DFT results

1. GaNiS2Br2 [Pmm2, orthorhombic]: DFT-r2SCAN density of states within about 0.4 eV of the Fermi energy 0.322 states/eV per atom, near-EF spin polarization 45.24 %, largest local spin magnetic moment μ_spin 0.293 Bohr magnetons
2. MoTaCN [P3m1, trigonal]: DFT-PBE density of states within about 0.4 eV of the Fermi energy 0.309 states/eV per atom
3. NiCoSi4 [R-3m, rhombohedral], neutral V_Co, 24-atom cell: DFT-PBE density of states within about 0.4 eV of the Fermi energy 0.248 states/eV per atom
4. AlB2-type VB2 [P6/mmm, hexagonal]: DFT-PBEsol density of states within about 0.4 eV of the Fermi energy 0.402 states/eV per atom
5. W3TaS4Se4 [P3m1, trigonal], Sb_W (site 1 of 3), 1 in 9: DFT-PBE density of states within about 0.4 eV of the Fermi energy 0.270 states/eV per atom
6. In4Ag3 [Amm2, orthorhombic]: AM05 density of states within about 0.4 eV of the Fermi energy 0.339 states/eV per atom
7. ordered Sn0.5Ge0.5 [R-3m, rhombohedral]: DFT-r2SCAN density of states within about 0.4 eV of the Fermi energy 0.140 states/eV per atom
8. Zr2HfN3 [P-3m1, trigonal], neutral N_i, 24-atom cell: DFT-PBE density of states within about 0.4 eV of the Fermi energy 0.261 states/eV per atom